Calculations on a Zn atom (bonded to 4 O; 3.59 Å from the defect) at an O vacancy holding one H (charge +1; as H on metal; the missing O was bonded to 1 In, 1 Ga and 1 Zn; nearest metals In at 2.1 Å, Zn at 2.4 Å, Ga at 3.3 Å, In at 3.5 Å and Zn at 3.7 Å) in low-density a-InGaZnO₄ (ρ = 5.24 g/cm³) with r2SCAN (remark: not checked against measurements; a learned potential made the glass; includes a lasting rearrangement of the glass; without the cell's charged background, about 0.2 eV higher per unit of positive charge; with the core hole its sign may differ) yield an initial-state ΔBE(Zn 1s) vs. the Zn mean in the defect-free film of 0.01 eV and an initial-state Zn 1s core-level shift (CLS) from the same atom's binding energy in the pristine structure of -0.04 eV.